Calculated properties

## dissociation of adsorbed SiH3SiH into adsorbed SiH3 and SiH on the Si-terminated Mo5Si3(110) surface
optB88-vdW//rev-vdW-DF2 results
remark: not checked against measurements
ΔE_r (each adsorbed species calculated separately): -0.65 eV

## Nb (space group Im-3m, No. 229), vacancy-mediated jump of one V solute atom into an adjacent vacant Nb site, hop length 2.86 Å, hop vector (0.5, 0.5, 0.5) in units of the lattice vectors a, b, c
r2SCAN + a wind-force scattering model results
remark: this method missed its lab check; not relaxed in its magnetic state; its sign is often wrong in transition metals
K (= Z*_w·ρ, j ∥ jump direction, negative along the electron flow): 85 μΩ cm

## 2H-WSe2 (space group P6_3/mmc, No. 194), Cd_W
r2SCAN+rVV10 with HSE06 band edges results
remark: such peaks were too low in GaN
free-to-bound emission peak (radiative electron capture, initial q = 0): 1.00 eV

## gas-phase dissociation AlMe2F → AlMeF + CH3
B2GP-PLYP-D3(BJ)//ωB97X-D3(BJ) results
remark: not checked against measurements
bond dissociation energy (BDE) at 0 K: 3.48 eV

## a free-standing (-101) film of 6 cation layers cut from monoclinic (P21/c) Hf0.5Zr0.5O2, Hf and Zr in alternate planes, bare
r2SCAN+rVV10 results
remark: not checked against measurements
γ_surf (mean of both faces): 1.68 J/m²
relative energy ΔE referenced to monoclinic P21/c bulk: 613.5 meV per cation
absolute vacuum-level difference between the two surfaces: 0.00 eV

## ring-C5 adsorbed on Rh(211), ring-C5: a ring of bare carbon atoms
rev-vdW-DF2 results
remark: this method missed its lab check; the surface itself rearranges
E_form using CH4 gas and H2 gas as references: 8.98 eV

## MoCp(CO)2 adsorbed on Mo(110) precovered with 11.4 O per nm², slab area 1.75 × 10⁻¹⁴ cm² per cell
rev-vdW-DF2 results
remark: this method missed its lab check on clean surfaces; the layer has a lower arrangement that the search missed
ΔE_form (ref. Mo(s), CH4(g), H2O(g), H2(g)): 6.60 eV
ΔE_ads relative to the clean surface (positive = weaker adsorption): 1.72 eV

## the reaction AlH(acac)* → Al(acac)* + H* on Ir(111), acac: acetylacetonate
r2SCAN+rVV10//rev-vdW-DF2 results
remark: the same calculation in rev-vdW-DF2 missed its lab check; a stray imaginary mode, so a lower structure may lie near; no saddle was found on the path
proposed-path barrier height above the adsorbed initial state: 0.21 eV

## gallium-doped Hf0.5Zr0.5O2 in the polar Pca2_1 phase, Ga on 6.25% of cation sites with compensating V_O on 1.56% of O sites, (001) film, -3% biaxial strain, Hf15Zr15Ga2O63 SQS cell, homogeneous polarization switching with polar and spacer layers interchanged
LDA results
remark: not checked against measurements
polarization switching barrier: 49.9 meV per formula unit
energy offset of the reversed-polarization state from the starting state, without dopant migration: 34.1 meV per formula unit
spontaneous polarization P_s (half the switched charge along c): 55.6 μC cm⁻²

## polar HfO2 (Pca2_1, No. 29) with 12.5% overall cation-site Al occupancy built up by successively filling adjacent cation layers parallel to the bc plane and 3.12% of the O positions left empty to compensate, stress: 0, cell: Hf28Al4O62, polarization reversal path: lowest found without constraints, formula units switched: 32
GGA-PBEsol results
remark: not checked against measurements
polarization switching barrier: 21.3 meV per formula unit

## amorphous In-Ga-Zn oxide (In:Ga:Zn = 5:1:6), O atom (bonded to 1 In and 3 Zn at 1.96 to 2.15 Å), defect-free, quenched sample 4
r²SCAN results
remark: such values missed their lab check; a learned potential made the glass
C_Q(¹⁷O): -2.48 MHz
asymmetry parameter η of the electric field gradient tensor: 0.80

## gaseous AlMe(OMe)⁺, singlet, cation of: methoxo(methyl)aluminium
ωB97X-D3(BJ) results
zero-point vibrational energy (ZPVE): 2.148 eV

## gaseous GaMe(NCO), name: (isocyanato)(methyl)gallium
r2SCAN-D4//ωB97X-D3(BJ) results
remark: not checked against measurements
vertical ionisation energy (VIE): 8.02 eV
adiabatic IE: 7.05 eV
vertical first electron affinity: 1.32 eV
EA_ad: 1.80 eV
first VDE of the corresponding monoanion: 2.17 eV

## ionizing electron collision that splits a free PdO molecule to give O + Pd⁺ + 2e
r2SCAN-D4//ωB97X-D3(BJ) results
remark: not checked against measurements; includes a large, rough spin-orbit shift
0 K thermochemical threshold energy: 11.29 eV

## pseudomorphic Zn on Cu(111), 3 monolayers
r2SCAN+rVV10 results
electronic work function (EWF): 4.17 eV
shortest distance between the first layer and substrate Cu atoms: 2.58 angstrom
average Bader charge of the first-layer atoms: 0.04 e
absolute Hirshfeld spin moment per atom of the top layer: 0.00 μB

## SiO2 (amorphous, ordinary density, from bond switching), one N2 molecule, min.-energy site, 1 cell, d(center–nearest atom) = 2.82 Å in pristine glass, min. contact d(N···O) = 2.89 Å
r2SCAN+rVV10 results
remark: not checked against measurements; the glass is a bond-switching model
dissolution energy (referenced to the free gas, negative if favorable): -0.27 eV
change in zero-point energy on dissolution: 0.03 eV

## gas-phase dissociation GaMe2(NMe2)⁺ → GaMe2⁺ + NMe2
ωB97M-V//ωB97X-D3(BJ) results
remark: not checked against measurements
D(0 K): 1.87 eV

## Si3Ge in the P-4m2 structure with 0.694% substitution of Si by Al (2.5×10²⁰ cm⁻³), ordered alloy, periodic array of neutral dopants, site beside 2 Si and 2 Ge, at the undoped r2SCAN lattice, site symmetry mm2, no spin-orbit coupling
TASK on r2SCAN geometries results
remark: not checked against measurements; another form is close in energy, and other methods may prefer it
E_VBM − E_F (pristine host, rigid bands, equal hole concentration): 0.164 eV
rigid-band density of states at the Fermi level of the undoped host at the same hole concentration: 2.6e+21 per eV per cm³

## amorphous oxide with a metal composition of In:Ga:Zn = 1:2:1, O atom (of a hydroxyl; neighbours Ga at 2.05 Å (which has 4 O), Zn at 2.07 Å (4 O), In at 2.28 Å (5 O); H at 0.970 Å; 0.97 Å from the defect) at interstitial H (charge -1; as a hydroxyl; nearest metals Ga at 2.3 Å, Zn at 2.3 Å, In at 2.6 Å, Ga at 2.8 Å and Ga at 3.0 Å)
LAK ΔSCF on r2SCAN geometries results
remark: a learned potential made the glass; it may ionize in a larger cell; metals trap two of the electrons, and in HSE06 such forms are almost never as stable as charge +1; without the cell's charged background, about 0.2 eV higher per unit of positive charge
O 1s binding energy relative to the average for oxygen in the defect-free film: 2.05 eV

## ferroelectric orthorhombic HfO2, O_i-H_i complex, lowest-energy structure taken separately for each charge
HSE results
remark: not checked against measurements
E_f(strained) − E_f(unstrained) for q = -3 at E_F = E_VBM, hydrostatic ΔV/V_0 = -1.5%: 231 meV
E_f(strained) − E_f(unstrained) for q = -3 at E_F = E_VBM, hydrostatic ΔV/V_0 = +1.5%: -221 meV
strain-induced shift in formation energy under -2% in-plane biaxial strain on (001), q = -3, E_F = E_VBM: 74 meV
strain-induced shift in formation energy under +2% in-plane biaxial strain on (001), q = -3, E_F = E_VBM: -272 meV
change in defect formation energy at -1% strain under uniaxial stress along [100], charge state -3, Fermi level at the VBM: -61 meV
change in defect formation energy at +1% strain under uniaxial stress along [100], charge state -3, Fermi level at the VBM: 42 meV

## reaction Ru(dmbd)* → Ru(CH3C(CH2)C(CH2)CH2)* + H* on Ru(10-15), dmbd: 2,3-dimethylbutadiene
optB88-vdW//rev-vdW-DF2 results
remark: the same calculation in rev-vdW-DF2 missed its lab check; the barrier may be too low, as DFT didn't follow the whole path
reaction barrier measured from the adsorbed reactant: 0.49 eV

## aqueous cleavage of the Si-Si bond of Si(BH3⁻)(SiH3)(OH)-SiH3 (a cluster model of silicon with boron) by water, extra explicit H2O: 3, medium: pure water, mechanism: direct with no adduct
LC-ωPBE-D3(BJ)/SMD//B3LYP-D4 results
remark: this method missed its lab check; in ωB97M-V/SMD it lies below a neighboring minimum, so is no barrier from that side
Gibbs free energy of TS2 (2 H transfers) relative to the separated reactants at 25 °C: 97.2 kJ/mol

## La+Nb co-substituted HfO2 with the tetragonal P42/nmc structure (cation-site fractions: 12.5% La, 12.5% Nb), fully relaxed Hf24La4Nb4O64 supercell, one special quasi-random structure
r2SCAN+rVV10 results
remark: this method missed its lab check
E − E_Pca2_1: -27.0 meV per formula unit

## SiO2 film on the Si(110) substrate in model 2, O atom (bonded to 2 Si at 1.62 to 1.65 Å with an angle of 150°; 3.5 Å from the defect's centre; 0.1 Å into the amorphous SiO2 from the interface) at a Si dangling bond (backed by three Si, a centre of the Pb family) (charge 0; spin moment 1 μB; 1.2 Å into the Si from the interface) in a stack
r2SCAN ΔSCF on HSE06 geometries results
remark: atoms' shifts narrowly missed their lab check; one small model of the interface; the mean of any spin-split line
ΔE_B(O 1s) relative to the same atom in the defect-free system: 0.00 eV